* Au$_4$Ag$_2$Sn$_3$ [No. 12]: BEEF-vdW formation energy -0.05 eV per atom
* Li2BaMg2Si2 [R-3m], (10-10) surface, 5.2 Å film: PBEsol density of states within about 0.2 eV of the Fermi level 0.394 states/eV per atom
* Fe$_5$Pt$_4$Pd [No. 123], (110) slab, slab thickness = 3.8 Å: r2SCAN density of states within about 0.2 eV of the Fermi level 0.734 states/eV per atom, largest spin moment on one atom 3.536 μB
* K$_3$NbO$_2$S$_2$ [No. 42]: r2SCAN hole mass (harmonic mean over directions) 1.891 m_e
* Pb$_3$SnS$_4$ [No. 31], $\mathrm{V_{Pb}}^{×}$ (site 1 of 2), relative to the pure elements, supercell of 32 atoms: HSE06 formation energy 1.30 eV
* Sn$_2$OF$_2$ [No. 12], $\mathrm{V_{Sn}}^{×}$ (3-fold site), relative to the pure elements, supercell of 30 atoms: LDA (remark: doubtful: it includes the strain energy of another functional's geometry) formation energy 3.20 eV
* Pd2Se3, neutral Pd vacancy in a sheet, 20-atom cell, Pd-rich: r2SCAN formation energy 2.07 eV
* WMo$_2$Ge$_4$Si$_2$ [No. 42], (010) slab, slab thickness = 12.1 Å: r2SCAN mean distance to the nearest neighbour 2.580 Å, distance between the film's outermost nuclei 10.98 Å, shortest distance between two atoms 2.399 Å
* RuPtNi$_2$Al$_2$ [No. 99]: PET-OMat-S (machine-learned potential) formation energy -0.42 eV per atom
* Ti$_2$PdZn [No. 139], (100) slab, slab thickness = 7.7 Å: mBEEF work function 3.97 eV
* RhGa$_4$Al [No. 140]: MACE-MPA-0 (machine-learned potential) formation energy -0.38 eV per atom
* InGaNAs [R3m], (11-20) surface, 3.7 Å film: r²SCAN+D3(BJ) electron affinity 3.70 eV
* BaMnP$_2$Se$_8$ [No. 147]: PBEsol volume 23.5 Å³ per atom
* La2RuNi3Si4 [P-4m2]: PBEsol density of states within about 0.4 eV of the Fermi level 0.499 states/eV per atom, shear modulus (Hill average) 80.55 GPa, Young's modulus (Hill average) 203.2 GPa, elastic constant C11 255.3 GPa, elastic constant C12 82.11 GPa, elastic constant C13 101.0 GPa
* GdBiO$_4$ [No. 15], $\mathrm{Sn_{Bi}}$, 1 of 4 replaced: PBEsol lattice constant a 7.201 Å, lattice constant b 11.08 Å, lattice constant c 5.245 Å, mean distance from the doped site to its 6 nearest neighbours 2.121 Å, change in volume per atom -1.268 %
* MgLaCuZn [F-43m], Au substituting for Mg, 1 in 8: r2SCAN density of states within about 0.4 eV of the Fermi level 0.534 states/eV per atom
* SrNiSiN [P4/nmm], (100) surface, 3.7 Å film: PBEsol+DMFT largest lasting moment of a d shell in the paramagnet 0.000 μB, largest instantaneous moment of a d shell 0.620 μB, mass enhancement of the quasiparticles 1.004
* Al$_2$B$_4$N$_5$As [No. 146], $\mathrm{Zn_{Al}}$ (site 2 of 2), 1 of 8 replaced: SevenNet-l3i5 (machine-learned potential) substitution energy 1.69 eV
* In3Al2PSb4 [Cm], (010) surface, 6.6 Å film: HSE06 theoretical band gap 0.77 eV
* CaMg$_2$Ir [No. 63], $\mathrm{Ag_{Mg}}$, 1 of 16 replaced: HSE06 density of states within about 0.4 eV of the Fermi level 0.350 states/eV per atom
* SrAu$_2$ZnGa [No. 22]: MGGAC density of states within about 0.4 eV of the Fermi level 0.438 states/eV per atom
* TiCu4 [Pnma], (001) surface, 19.2 Å film: r2SCAN surface energy 2.04 J/m²
* Rh$_5$AgIn$_4$ [No. 123]: PET-MAD-S 1.6 (machine-learned potential) formation energy -0.37 eV per atom
* HfTaS2Te2 [P3m1]: r²SCAN+D3(BJ) lattice constant a 3.654 Å, lattice constant c 12.78 Å